First-principles data

Calculations on a Ga atom (in CH2Ga; bonded to C, and to 3 O of the surface) of the adsorbed product of the step O-GaMe2* → O-Ga(CH2)* + CH4 (earlier: GaMe3 binds at O-H and loses Me as CH4) on hydroxylated β-Ga$_2$O$_3$(010) (5.8 terminal OH/nm², 5.8 bridging OH/nm²) (areal coverage of 0.73 per square nanometer) with HSE06 ΔSCF on r²SCAN+rVV10 geometries (remark: not checked against measurements; the product may have lower forms) yield a Ga 2p3/2 binding energy shift relative to Ga bonded to 3 C in gas-phase trimethylgallium of -0.17 eV.